## AgH2NaO2 (Pma2, orthorhombic)
DFT-LDA results
remark: doubtful: it includes the strain energy of another functional's geometry
E_f: -1.07 eV/atom